Calculated properties

crystal; case; functional; remark; transition level above valence band of amorphous Si3N4 (0/-1) [eV]
Si dangling bond (backed by three N) with P in place of the Si near the interface of SiO2 on Si3N4 (model 2); a-Si3N4 side of interface 1, d = 2.3 Å; HSE; "one site in one model; a metastable level; the glass itself may hold the carrier; its depth differs with its charge; this method missed its lab check"; 3.50